Computed values

| formula | symmetry | case | functional | result | lab value |
|---|---|---|---|---|---|
| cuprous iodide | - | atomically thin sheet, +3% uniaxial strain in its plane, at right angles to a shortest lattice vector, other dimensions held | PBE | mean NN distance 2.680 Å; vertical height h between the lowest and highest atoms 3.362 Å; minimum distance from I to its nearest neighbors 2.680 Å; longest I–X distance (X = first-shell neighbor) 2.686 Å | - |
| TiSe2 | - | sheet | PBE | mean NN distance 2.565 Å; vertical height h between the lowest and highest atoms 3.107 Å; length of lattice vector a 3.535 Å; Se-site bond length averaged over the 3 nearest neighbours 2.565 Å | - |
| carbon | Fd-3m, no. 227 | +4.5% uniaxial strain along [001], other dimensions held | PBE | mean NN distance 1.571 Å; minimum distance from C to its nearest neighbors 1.571 Å; longest C–X distance (X = first-shell neighbor) 1.571 Å | - |
| auricupride (Cu3Au) | - | - | PBEsol | mean NN distance 2.623 Å; length of lattice vector a 3.709 Å; Cu-site bond length averaged over the 12 nearest neighbours 2.623 Å | a = 3.753 Å (auricupride, synthetic) |
| Mo6AlIn | Pm-3 | on the lattice of Nb6AlIn | PBE | mean NN distance 2.620 Å; Mo-site bond length averaged over the 14 nearest neighbours 3.057 Å | - |
| Ru4Ir | Cm, no. 8 | +3% uniaxial strain along [010], other dimensions held | PBEsol | mean NN distance 2.636 Å; minimum distance from Ir to its nearest neighbors 2.633 Å; longest Ir–X distance (X = first-shell neighbor) 2.781 Å | - |
| Ti5SiC6 | P31m, no. 157 | on the lattice of Sn5SiC6 | r2SCAN | mean NN distance 2.080 Å; Ti-site bond length averaged over the 4 nearest neighbours 2.160 Å | - |
| RuNiAl2 | P4/mmm, no. 123 | +1.6% biaxial strain in the (001) plane, other dimensions held | PBE | mean NN distance 2.585 Å; minimum distance from Al to its nearest neighbors 2.582 Å; longest Al–X distance (X = first-shell neighbor) 3.050 Å | - |
| boron nitride | - | atomically thin sheet, +0.75% biaxial strain in its plane | PBEsol | mean NN distance 1.457 Å; vertical height h between the lowest and highest atoms 0.000 Å; minimum distance from B to its nearest neighbors 1.457 Å; longest B–X distance (X = first-shell neighbor) 1.457 Å | - |
| AlIn4GaS6 | - | sheet, on the lattice of AlIn4GaSe6 | PBE | mean NN distance 2.466 Å; vertical height h between the lowest and highest atoms 4.796 Å; S-site bond length averaged over the 3 nearest neighbours 2.533 Å | - |
| ZnC12 | P6/mmm, no. 191 | on the lattice of LiC12 | rev-vdW-DF2 | mean NN distance 1.504 Å; Zn-site bond length averaged over the 12 nearest neighbours 2.486 Å | - |
| epsilon-Ag3Sn | Pmmn, no. 59 | +2.25% uniaxial strain along [100], other dimensions held | PBE | mean NN distance 2.980 Å; minimum distance from Ag to its nearest neighbors 2.972 Å; longest Ag–X distance (X = first-shell neighbor) 3.076 Å | - |
| Si5C3Ge2 | Cm, no. 8 | +3.6% uniaxial strain along [001], other dimensions held | PBEsol | mean NN distance 2.022 Å; minimum distance from C to its nearest neighbors 1.863 Å; longest C–X distance (X = first-shell neighbor) 1.960 Å | - |
| Hf2ZrS5Se | P3m1, no. 156 | +1.5% biaxial strain in the (0001) plane, other dimensions held | r²SCAN+D3(BJ) | mean NN distance 2.571 Å; minimum distance from S to its nearest neighbors 2.542 Å; longest S–X distance (X = first-shell neighbor) 2.573 Å | - |
| Pb2TiSnO6 | P4/mmm | on the lattice of Ba2TiSnO6 | r2SCAN | mean NN distance 2.167 Å; Pb-site bond length averaged over the 12 nearest neighbours 2.877 Å | - |
| AuInS2 | - | atomically thin sheet, on the lattice of AuInSe2 | PBE | mean NN distance 2.549 Å; vertical height h between the lowest and highest atoms 3.398 Å; average distance from the S site to its first coordination shell 2.574 Å | - |
| LaYNb2O8 | P2, no. 3 | +1.5% biaxial strain in the (100) plane, other dimensions held | r2SCAN | mean NN distance 1.989 Å; minimum distance from Nb to its nearest neighbors 1.856 Å | - |
| PbC3 | P-4m2 | on the lattice of SnC3 | PBE | mean NN distance 1.799 Å; Pb-site bond length averaged over the 4 nearest neighbours 2.169 Å | - |
| titania | Fd-3m, no. 227 | +2.4% biaxial strain in the (001) plane, other dimensions held | PBEsol | mean NN distance 1.836 Å; minimum distance from O to its nearest neighbors 1.836 Å; longest O–X distance (X = first-shell neighbor) 1.836 Å | - |
| rock salt NaCl | - | +2% uniaxial strain along [001], other dimensions held | PBEsol | mean NN distance 2.797 Å; minimum distance from Cl to its nearest neighbors 2.797 Å; longest Cl–X distance (X = first-shell neighbor) 2.853 Å | - |
| Ti2NbMoN4 | P3m1 | +1% uniaxial strain along [1-100], other dimensions held | PBE | mean NN distance 2.157 Å; minimum distance from Mo to its nearest neighbors 2.154 Å; longest Mo–X distance (X = first-shell neighbor) 2.173 Å | - |
| W3MoSe4Te4 | Cm | +1.6% biaxial strain in the (100) plane, other dimensions held | PBE+D3(BJ) | mean NN distance 2.606 Å; minimum distance from Mo to its nearest neighbors 2.552 Å; longest Mo–X distance (X = first-shell neighbor) 2.713 Å | - |
| Sb3InSe2Te4 | - | atomically thin sheet | PBE | mean NN distance 2.920 Å; vertical height h between the lowest and highest atoms 7.024 Å; length of lattice vector a 4.220 Å; length of lattice vector b 7.345 Å; In-site bond length averaged over the 6 nearest neighbours 2.947 Å | - |
| Nb4Pt3P8 | P-4m2, no. 115 | on the lattice of Nb4Ni3P8 | PBE | mean NN distance 2.460 Å; average distance from the Pt site to its first coordination shell 2.453 Å | - |